Computed values

[DFT (r2SCAN)] Co8Ge (space group I4/mmm), (110) surface: specific surface energy = 1.96 J/m^2
[perturbation theory (r2SCAN)] SnGe2O6 (space group P42/mnm), temperature: 900, bands: hse06, carriers: holes, doping: 19: AMSET input high-frequency relative permittivity = 4.1